Computed values

| Formula | Space group | Case | Method | IP [eV] |
|---|---|---|---|---|
| (11-20)-oriented AuPSr surface | P-6m2, no. 187 | film thickness 6.4 Å | MS1 | 3.5 |
| KRhF6 | - | (11-20) film, about 8 Å thick | HSE | 9.7 |